{"compound": "MgZnSiO4", "space_group": "C2/m", "system": "neutral Mg vacancy (site 1 of 2), 28-atom cell", "method": "DFT-r2SCAN", "theoretical largest gap near EF [eV]": 3.954, "theoretical energy of the lowest unoccupied state relative to the highest occupied state [eV]": 0.000}